{"compound": "monoclinic KGeH3 (germylpotassium)", "space_group": "P21/m", "method": "DFT-PBEsol", "bulk modulus B0 [GPa]": 13}
{"compound": "tetragonal BaTaNb3O6", "space_group": "I4/mmm", "method": "TM", "density of states within about 0.4 eV of the Fermi energy [states/eV per atom]": 0.246}
{"compound": "Ti2BN", "space_group": "Cmcm", "system": "(001) surface, 9.0 Å film", "method": "DFT-HSE06", "calculated Eg [eV]": 0.00}
{"compound": "orthorhombic InGa2As2Sb", "space_group": "Imm2", "method": "MACE-MPA-0 (machine-learned potential)", "remark": "without LO-TO splitting", "highest Γ-point phonon frequency [cm-1]": 233}
{"compound": "tetragonal Mn2FeGe", "space_group": "P4/mmm", "system": "vanadium-for-Mn substitution, on 1 of 16 sublattice sites", "method": "DFT-PBEsol", "remark": "doubtful", "substitution energy E_sub [eV]": -0.32}
{"compound": "BaLaNO", "space_group": "Pca21", "system": "(100) surface, 7.4 Å film", "method": "DFT-HSE06", "surface energy γ [J/m^2]": 0.61}
{"compound": "InAu2Sb", "space_group": "R-3m", "system": "(11-20) surface, 8.3 Å film", "method": "DFT-PBEsol", "density of states within about 0.2 eV of the Fermi energy [states/eV per atom]": 0.440}
{"compound": "Cs2InBiI6", "space_group": "R3", "method": "mTASK", "reciprocal of the direction-averaged inverse hole effective mass [mₑ]": 0.083}
{"compound": "Ti4Ta3NbTe4", "space_group": "I4mm", "method": "TM", "density of states within about 0.4 eV of the Fermi energy [states/eV per atom]": 0.704}
{"compound": "CoC4N2H4Cl2", "system": "neutral C monovacancy in a sheet, 26-atom host supercell", "method": "DFT-HSE06", "remark": "doubtful", "calculated max. energy gap near EF [eV]": 2.179, "calculated electronic gap between occupied and empty levels [eV]": 2.179}
{"compound": "tetragonal ZrRh5Al4", "space_group": "P4/mmm", "system": "(101) surface, 8.7 Å slab", "method": "DFT (LDA)", "density of states within about 0.2 eV of the Fermi energy [states/eV per atom]": 0.443}
{"compound": "cubic TiAu2Al", "space_group": "Fm-3m", "method": "MACE-MPA-0 (machine-learned potential)", "atomic volume [Å3/atom]": 16.8}
{"compound": "hexagonal YScCS", "space_group": "P63mc", "method": "DFT-r2SCAN", "unit-cell edge length a [angstrom]": 3.583, "c-axis length [angstrom]": 12.42}
{"compound": "BaGaAlTe4", "space_group": "P4/nbm", "system": "(100) surface, 8.4 Å film", "method": "DFT-HSE06", "mean nearest-neighbour (NN) spacing [angstrom]": 2.755, "slab thickness between the outermost nuclei [angstrom]": 7.284, "minimum distance between any two atoms [angstrom]": 2.618}
{"compound": "Na2Li2HfO4", "space_group": "C2/m", "system": "(001) surface, 12.2 Å film", "method": "BEEF-vdW", "EA [eV]": 1.81}
{"compound": "orthorhombic CoPtGeSi", "space_group": "Pmc21", "system": "Ga-for-Co substitution, on 1 of 8 sublattice sites", "method": "optPBE-vdW", "density of states within about 0.4 eV of the Fermi energy [states/eV per atom]": 0.308}